Calculated properties

free-standing (100) slab of antipolar orthorhombic (Pbca) Hf0.5Zr0.5O2 with 6 cation layers, indexed on a 10.0 × 5.2 × 5.1 Å cell, Hf and Zr in alternate planes, with 2 HF taken up on each face per 27 Å² cell | LDA on r2SCAN+rVV10 geometries (remark: not checked against measurements; the bare film is only metastable) | mean HF uptake energy per molecule, relative to the adsorbate-free film (negative if downhill) -2.550 eV